## In2AuAlSb2P2 [P1]
PET-OMat-S (machine-learned potential) results
formation energy: -0.11 eV atom⁻¹

## ZnHOF [R3m], started as Cm
r2SCAN+D3(BJ)-ATM results
formation energy: -1.80 eV atom⁻¹

## ScSb2Se4Br [C2/m]
SevenNet-l3i5 (machine-learned potential) results
formation energy: -0.77 eV atom⁻¹

## Ga2AlPSb2 [Imm2]
PBEsol+D3(BJ) results
remark: doubtful: it includes the strain energy of another functional's geometry
formation energy: -0.12 eV atom⁻¹

## Co2AgSi2 [P4/mbm]
SCAN+rVV10 results
remark: doubtful: it includes the strain energy of another functional's geometry
formation energy: -0.27 eV atom⁻¹

## YAu2Al [Fm-3m]
mBEEF results
formation energy: -0.87 eV atom⁻¹

## YSc4InN6 [Pmmm]
AM05 results
remark: doubtful: it includes the strain energy of another functional's geometry
formation energy: -1.51 eV atom⁻¹

## Hf2TiVN [P4/mmm]
GGA-PBEsol results
formation energy: -0.70 eV atom⁻¹

## BiIn3Se6 [Pm]
rVV10 results
formation energy: -0.44 eV atom⁻¹

## V6WSn [Pm-3]
PET-OMat-S (machine-learned potential) results
formation energy: -0.02 eV atom⁻¹

## Au4Cd2Sn3BiSb2 [I-42m]
optB86b-vdW results
remark: doubtful: it includes the strain energy of another functional's geometry
formation energy: -0.08 eV atom⁻¹

## MoF3 [R-3c]
r2SCAN+rVV10 results
remark: not the ground state; doubtful: it relaxed to a cell whose proportions differ from the given one's by over 8%
formation energy: -2.60 eV atom⁻¹